Computed values

- adsorbed CH2CHCCH on Mo(110): rev-vdW-DF2 nearest surface Mo distance from adsorbate C 2.17 Å, nearest surface Mo distance from adsorbate H 2.07 Å, maximum C–H bond distance in the adsorbate 1.15 Å, longest carbon-carbon bond length in the adsorbate 1.48 Å
- cyclo[CCHCHCHCHCH] adsorbed on Mo/N-terminated β-Mo2N(001): rev-vdW-DF2 nearest surface Mo distance from adsorbate C 2.16 Å, nearest surface Mo distance from adsorbate H 2.00 Å, longest carbon-carbon bond length in the adsorbate 1.46 Å, intramolecular C–H bond length of the adsorbed species 1.16 Å